First-principles data

Q: What does PBEsol give for tetragonal GaIn₃Te₄ (I422, No. 97) (remark: doubtful: it includes the strain energy of another functional's geometry)?
A: The formation energy referenced to the I4/mcm phases of InTe and GaTe is 24.21 meV per atom.

Task: estimate the LDA result for orthorhombic GaInTe₂ (I222, No. 23) (remark: doubtful: the cell and its end members may not have kept one structure).
Answer: formation energy referenced to the I4/mcm phases of InTe and GaTe 6.986 meV per atom